Calculated properties

rev-vdW-DF2 predicts that Cl₂/(2×1)-O/W(110) with half a monolayer of threefold-site O (coverage 0.88 per nm², reacted: split into 2 × Cl (on W), 1 Cl-Cl bond opened) has a shortest bond from adsorbate Cl to surface W of 2.48 Å.